When a He_i center in Rh2ZnO4 spinel is calculated with r²SCAN (remark: in a cell of 14 atoms), the binding energy (BE) of one additional He atom is -1.11 eV and the effective volume of one added helium atom is 2.6 Å^3.

When interstitial He in Nb5N6 (space group P63/mcm) is calculated with r²SCAN, the binding energy (BE) of one additional He atom is -0.98 eV, the effective volume of one added helium atom is 2.1 Å^3 and the ΔM_tot of the cell on adding one He atom is 0.00 Bohr magnetons.

When a He_i center in monoclinic Zn2Ba2P3 (space group C2/m) is calculated with r²SCAN+rVV10, the binding energy (BE) of one additional He atom is -0.52 eV, the effective volume of one added helium atom is 4.0 Å^3 and the ΔM_tot of the cell on adding one He atom is 0.00 Bohr magnetons.

When a He_i center in wurtzite AlN (space group P63mc) is calculated with r²SCAN, the binding energy (BE) of one additional He atom is -2.14 eV, the effective volume of one added helium atom is 3.1 Å^3 and the ΔM_tot of the cell on adding one He atom is 0.00 Bohr magnetons.

When interstitial He in Zr3TiN4 (space group R-3m) is calculated with r²SCAN, the binding energy (BE) of one additional He atom is -4.02 eV, the effective volume of one added helium atom is 7.2 Å^3 and the ΔM_tot of the cell on adding one He atom is 0.00 Bohr magnetons.

We ran r²SCAN on a He_i center in orthorhombic SrO3 (space group Aea2) (remark: in a cell of 16 atoms) and found that its binding energy (BE) of one additional He atom is -0.63 eV and its effective volume of one added helium atom is 4.6 Å^3.

When a He_i center in monoclinic Y4C7 (space group P21/c) is calculated with r²SCAN, the binding energy (BE) of one additional He atom is -1.58 eV, the effective volume of one added helium atom is 5.0 Å^3 and the ΔM_tot of the cell on adding one He atom is 0.00 Bohr magnetons.

When a He_i center in cubic AlIn7P8 (space group F-43m) is calculated with r²SCAN+rVV10, the binding energy (BE) of one additional He atom is -0.62 eV, the effective volume of one added helium atom is 3.4 Å^3 and the ΔM_tot of the cell on adding one He atom is 0.00 Bohr magnetons.

When a He_i center in cubic Co10FeB3 (space group Fm-3m) is calculated with r²SCAN, the binding energy (BE) of one additional He atom is -1.93 eV, the effective volume of one added helium atom is 3.2 Å^3 and the ΔM_tot of the cell on adding one He atom is -0.43 Bohr magnetons.

We ran r²SCAN on a He_i center in tetragonal PdTa (space group P4/nmm) and found that its binding energy (BE) of one additional He atom is -4.27 eV and its effective volume of one added helium atom is 8.9 Å^3.

We ran LDA on a He_i center in hexagonal AlTa3C2 (space group P63/mmc) and found that its binding energy (BE) of one additional He atom is -3.30 eV, its effective volume of one added helium atom is 5.2 Å^3 and its ΔM_tot of the cell on adding one He atom is 0.00 Bohr magnetons.

When interstitial He in NiCuAl (space group P-3m1) is calculated with r²SCAN (remark: sensitive to the k-mesh), the binding energy (BE) of one additional He atom is -4.06 eV.

We ran r²SCAN on a He_i center in orthorhombic Ti2ScN (space group Cmmm) and found that its binding energy (BE) of one additional He atom is -2.02 eV, its effective volume of one added helium atom is 4.3 Å^3 and its ΔM_tot of the cell on adding one He atom is 0.00 Bohr magnetons.

When a He_i center in rhombohedral Zr3Y5N8 (space group R-3m) is calculated with r²SCAN, the binding energy (BE) of one additional He atom is -2.71 eV, the effective volume of one added helium atom is 4.1 Å^3 and the ΔM_tot of the cell on adding one He atom is 0.00 Bohr magnetons.

We ran r²SCAN on interstitial He in La2C2S (space group C2/c) and found that its binding energy (BE) of one additional He atom is -1.23 eV, its effective volume of one added helium atom is 6.0 Å^3 and its ΔM_tot of the cell on adding one He atom is 0.00 Bohr magnetons.

When a He_i center in orthorhombic Au2Ta (space group Immm) is calculated with r²SCAN, the binding energy (BE) of one additional He atom is -3.74 eV, the effective volume of one added helium atom is 11.3 Å^3 and the ΔM_tot of the cell on adding one He atom is 0.00 Bohr magnetons.